Calculated properties

r2SCAN meta-GGA gives the (10-11) face of NiAs-type MnSe a γ_surf of 0.58 J m-2.

r2SCAN meta-GGA predicts that the (1 2 1) face of BaHgS2 (No. 26) has a γ_surf of 0.44 J m-2.

r2SCAN meta-GGA predicts that the (0 1 3) face of TiPt2 (No. 71) has a γ_surf of 1.98 J m-2.

r2SCAN+rVV10 gives the (21-30) face of wurtzite HgS a γ_surf of 0.29 J m-2.